DFT results

baddeleyite-type HfO2, complex of tin on the hafnium site and tantalum on the hafnium site (Sn(Hf)–Ta(Hf)), charge 0, spin 1/2, about C1 symmetry, nucleus: O with 3 Hf at 2.10 to 2.21 Å and 1 Sn at 2.36 Å, 2.36 Å from the atom with the most spin by r²SCAN on HSE06 geometries (remark: this charge is never the stable one; in a test radical the isotropic part was over 25% off the all-electron value) -> ¹⁷O Fermi contact term -63.2 MHz, anisotropic ¹⁷O hyperfine coupling constant b (A∥ = a + 2b) -6.78 MHz
α-Al2O3 (No. 167), calcium on the aluminum site (Ca(Al)), charge +2, spin 3/2, about C3 symmetry, nucleus: O with 4 Al at 1.88 to 2.13 Å and 1 O at 2.14 Å, with the most spin, mean of 3 alike by r²SCAN on HSE06 geometries (remark: the ground state is unsure; in a test radical the isotropic part was over 25% off the all-electron value) -> ¹⁷O Fermi contact term -24.8 MHz, anisotropic ¹⁷O hyperfine coupling constant b (A∥ = a + 2b) -23.2 MHz
m-ZrO2, complex of aluminum on the zirconium site and lanthanum on the zirconium site (Al(Zr)–La(Zr)), charge -1, spin 1/2, about C1 symmetry, nucleus: O with 1 O at 2.12 Å and 3 Zr at 2.13 to 2.17 Å, 2.12 Å from the atom with the most spin by PBEsol on HSE06 geometries (remark: this charge is never the stable one) -> ¹⁷O Fermi contact term -50.9 MHz, anisotropic ¹⁷O hyperfine coupling constant b (A∥ = a + 2b) -68.6 MHz, ¹⁷O quadrupole coupling constant -5.60 MHz, spin density integrated over the atom's Voronoi cell 0.433 electrons
hafnium zirconium oxide HfZrO4 (No. 7), tungsten on the hafnium site (W(Hf)), polar orthorhombic phase, Hf and Zr in alternate (001) planes, charge +1, spin 1/2, about C1 symmetry, nucleus: O with 1 W at 2.03 Å, 1 Hf at 2.09 Å and 1 Zr at 2.20 Å, 2.03 Å from the atom with the most spin by DD-PBE0 on HSE06 geometries -> ¹⁷O Fermi contact term 1.21 MHz, anisotropic ¹⁷O hyperfine coupling constant b (A∥ = a + 2b) -3.70 MHz, ¹⁷O quadrupole coupling constant 3.02 MHz, spin density integrated over the atom's Voronoi cell 0.025 electrons
α-quartz SiO2, complex of nitrogen on the oxygen site and sulfur on the oxygen site (N(O)–S(O)), charge 0, spin 1/2, about C1 symmetry, nucleus: O with 2 Si at 1.61 to 1.62 Å, 2.62 Å from the atom with the most spin by HSE -> ¹⁷O Fermi contact term -3.19 MHz, anisotropic ¹⁷O hyperfine coupling constant b (A∥ = a + 2b) -6.95 MHz, ¹⁷O quadrupole coupling constant -5.02 MHz, asymmetry of the EFG tensor 0.40, spin density integrated over the atom's Voronoi cell 0.036 electrons, s-projected spin magnetization within the atom's PAW sphere 0.001 electrons
monoclinic Ga2O3, complex of carbon on the oxygen site and zinc on the gallium site (C(O)–Zn(Ga)), charge 0, spin 1/2, on the Ga site with 4 O at a mean 1.84 Å and the O site with 3 Ga at a mean 1.87 Å, about C1 symmetry, nucleus: O with 1 C at 1.46 Å and 2 Ga at 2.00 Å, 1.46 Å from the atom with the most spin by r²SCAN on HSE06 geometries (remark: in a test radical the isotropic part was over 25% off the all-electron value) -> ¹⁷O Fermi contact term -19.0 MHz, anisotropic ¹⁷O hyperfine coupling constant b (A∥ = a + 2b) -9.98 MHz